CaLa3Ti4O12 (Pm), F substituting for O (site 7 of 8), 1 in 24 | r2SCAN meta-GGA | lattice constant a: 5.529 Å | lattice constant b: 7.860 Å | lattice constant c: 5.575 Å | mean distance from the doped site to its 2 nearest neighbours: 2.114 Å | change in volume per atom: 0.730 %
Sr8AuP5 (I-4, No. 82), substitutional O on the P site (O(P)) (site 2 of 2), substituted fraction x = 1/10 | r2SCAN meta-GGA | lattice constant a: 9.363 Å | lattice constant c: 9.292 Å | change in volume per atom: 0.725 %
AgTlGeF6 (F-43m, No. 216) | DFT (PBEsol) | lattice constant a: 8.464 Å
MoSi2-type Au2Al | r2SCAN meta-GGA | lattice constant a: 9.429 Å | lattice constant c: 17.68 Å
In4P3As (P3m1), Si substituting for As (site 1 of 2), 1 in 6 | r2SCAN meta-GGA | lattice constant a: 4.194 Å | lattice constant c: 27.71 Å | mean distance from the doped site to its 4 nearest neighbours: 2.568 Å | change in volume per atom: -0.134 %
Ni7Au2 (P-31m, No. 162), substitutional Fe on the Ni site (Fe(Ni)) (next to 6 Au and 6 Ni), substituted fraction x = 1/21 | r2SCAN meta-GGA | lattice constant a: 4.549 Å | lattice constant c: 6.219 Å | mean distance from the doped site to its 12 nearest neighbours: 2.623 Å | change in volume per atom: 0.633 %
TaNbMoRh (F-43m, No. 216), substitutional Au on the Rh site (Au(Rh)), substituted fraction x = 1/8 | r2SCAN meta-GGA | lattice constant a: 6.397 Å | mean distance from the doped site to its 8 nearest neighbours: 2.813 Å | change in volume per atom: 0.744 %
Pb5SnS2Te4 (Pm), Na substituting for Pb (site 3 of 5), 1 in 10 | r2SCAN meta-GGA | lattice constant a: 7.729 Å | lattice constant b: 4.416 Å | lattice constant c: 11.05 Å | mean distance from the doped site to its 6 nearest neighbours: 3.147 Å | change in volume per atom: -1.649 %
BaMnP (P4/nmm, No. 129) | DFT (PBEsol) | lattice constant a: 3.772 Å | lattice constant c: 10.15 Å
Zr3VIn2C2 (P3m1) | r2SCAN meta-GGA | lattice constant a: 3.291 Å | lattice constant c: 14.61 Å
NiAl5 (I4/mcm), Si substituting for Al (10-fold site), 1 in 40 | r2SCAN meta-GGA | lattice constant a: 6.162 Å | lattice constant c: 9.739 Å | mean distance from the doped site to its 10 nearest neighbours: 2.638 Å | change in volume per atom: -0.420 %
Ti2RhCo5 (I4/mmm, No. 139), substitutional Al on the Co site (Al(Co)) (next to 8 Co and 4 Ti), substituted fraction x = 1/20 | DFT (PBEsol) | lattice constant a: 5.120 Å | lattice constant c: 7.094 Å | mean distance from the doped site to its 12 nearest neighbours: 2.598 Å | change in volume per atom: 1.180 %